First-principles data

compound & symmetry & method & result \\
\hline
B2NP & P-4m2 & PET-OMat-S (machine-learned potential) & shear modulus (Hill average) 193.3 GPa; Young's modulus (Hill average) 448.6 GPa; elastic constant C11 474.7 GPa; elastic constant C12 50.92 GPa; elastic constant C13 112.8 GPa; elastic constant C33 483.5 GPa \\
Y3Sc5O4 & C2, No. 5 & MACE-MPA-0 (machine-learned potential) & shear modulus (Hill average) 50.49 GPa; Young's modulus (Hill average) 130.1 GPa; highest zone-centre vibration of the computed cell 397.1 cm⁻¹; energy of mixing from Sc2O and Y2O in the I41/amd structure 52.02 meV/atom; Poisson's ratio (Hill average) 0.289; longitudinal speed of sound in a polycrystal 6.208 km/s \\
CuSbS & Pnma, No. 62 & PBEsol & shear modulus (Hill average) 23.50 GPa; Young's modulus (Hill average) 63.03 GPa; Poisson's ratio (Hill average) 0.341; longitudinal speed of sound in a polycrystal 4.202 km/s; transverse speed of sound in a polycrystal 2.065 km/s; elastic Debye temperature 247.0 K \\
InGaAlSb3 & P3m1 & PET-OMat-S (machine-learned potential) & shear modulus (Hill average) 22.32 GPa; Young's modulus (Hill average) 56.88 GPa; elastic constant C11 74.44 GPa; elastic constant C12 27.17 GPa; elastic constant C13 22.78 GPa; elastic constant C33 84.05 GPa \\